Simulation summary

Formula  System  Functional  Remark  Result
gas-phase dissociative electron attachment e⁻ + SiMe(NMe2)3 → Si(NMe2)3⁻ + CH3  -  B2GP-PLYP-D3(BJ)//ωB97X-D3(BJ)  not checked against measurements  minimum energy thermochemically required for the reaction at 0 K 2.93 eV
interstitial F in amorphous In-Ga oxide (In:Ga = 1:5)  at a site where it rests at charge -1 as a fluoride ion, with F bonded to Ga at 1.87 Å, Ga at 2.16 Å, Fermi level at the conduction band minimum, against ½F2  DFT-HSE06  a learned potential made the glass; not checked against measurements; one site in one model  defect formation energy, q = -1 -3.16 eV
amorphous gallium-zinc oxide (2:1 Ga:Zn)  O atom (bonded to 2 Ga and 1 Zn; 3.40 Å from the defect) at an O vacancy holding two H (charge 0; as two H on metals; the missing O was bonded to 3 Ga; nearest metals Ga at 1.9 Å, Ga at 2.0 Å, Ga at 2.4 Å, Ga at 3.3 Å and Ga at 3.4 Å)  LAK on r²SCAN geometries  such values missed their lab check; a learned potential made the glass  ¹⁷O C_Q 5.95 MHz
dissociation of adsorbed CNH2 to adsorbed NH2 and C on the Rh(111) surface with atomic carbon preadsorbed at a coverage of 4.0 nm⁻²  1.01 nm² cell  r²SCAN+rVV10//rev-vdW-DF2  not checked against measurements; the slab's lower magnetic state isn't used  ΔE of reaction with adsorbates at infinite separation 0.82 eV
Pca2₁ ZrO2 with 6.25% Sc on cation sites, compensated by vacancies on 1.56% of O sites  (001) film at 0% biaxial strain, one quasi-random Zr30Sc2O63 cell, uniform polarization reversal with oxygen crossing the cation planes, through Pbcm  DFT (LDA)  not checked against measurements  polarization switching barrier 135.8 meV per formula unit; energy of the switched state referenced to the as-built state, dopants staying on the same sites 1.4 meV per formula unit; Psp (half the switching charge along c) 66.4 μC cm⁻²
amorphous indium-gallium oxide (3:1 In:Ga)  O atom (bonded to 2 In and 1 Ga; 3.28 Å from the defect) at an O vacancy (charge 0; the missing O was bonded to 4 In; nearest metals In at 1.8 Å, In at 2.2 Å, In at 2.3 Å, In at 2.4 Å and Ga at 3.6 Å)  DFT-r2SCAN  such values missed their lab check; a learned potential made the glass  ¹⁷O C_Q 4.56 MHz; asymmetry parameter η of the electric field gradient tensor 0.80
gaseous Ru(PH3)  name: (phosphine)ruthenium  r²SCAN-D4//ωB97X-D3(BJ)  not checked against measurements; a species has a lower, rearranged form; a ground state's spin is unsure  adiabatic electron affinity (AEA) 0.99 eV
fcc-Cu(111)/bcc-Mo(110) (2 ML)/fcc-Cu(111) junction  listed from the bottom up, matched at 10:8:10 surface cells, strained by up to 1.1%, each crystal's close-packed rows turned from the last one's by 6° then 6°, the two leads twinned  RPBE  the same calculation in r2SCAN missed its lab check; an idealized interface  work of adhesion Wad at the Mo/upper Cu interface 2.69 J m⁻²
bare Ge(100) slab with buckled Ge–Ge dimers in p(2×2) periodicity  B2H6 adsorbed, 1.28 nm² cell, gas at 10 Pa  transition-state theory on HSE06-D3(BJ)//r²SCAN+rVV10  not checked against measurements  log10 of the equilibrium fractional coverage by the intact molecule at 250 °C, ignoring reactions -6.5
non-crystalline In–Ga–Zn oxide with [In]:[Ga]:[Zn] = 1:3:6  O atom (bonded to 1 In, 1 Ga and 2 Zn at 1.91 to 2.20 Å), defect-free, quenched sample 1  HSE06 on r²SCAN geometries  such values missed their lab check; a learned potential made the glass  ¹⁷O C_Q 1.96 MHz
Pt(CH3)2* → Pt(CH3)* + CH3* over the Si-terminated (011) facet of PtSi (b < a < c)  -  harmonic transition-state theory on RPBE//rev-vdW-DF2  the barrier may be too low, as DFT didn't follow the whole path; an earlier saddle may be higher  base-10 logarithm of the per-site reverse rate constant in s⁻¹ at 300 °C and unit coverages 4.7
silicon nitride wet-etch step in which water, aided by H3PO4, cleaves the Si-N bond of the model cluster Si(NH2)2F-N(SiH3)2 in aqueous solution  3 further explicit waters, etchant at 1 mol/L, associative path  ωB97M-V/C-PCM//B3LYP-D4  this method missed its lab check; in ωB97M-V/SMD it lies below a neighboring minimum, so is no barrier from that side  free energy of the hydrogen-transfer transition state TS2 with respect to the isolated reactants at 25 °C 7.7 kJ mol⁻¹; Gibbs energy of the hydrogen-transfer transition state TS5 referenced to infinitely separated reactants at 25 °C -44.5 kJ mol⁻¹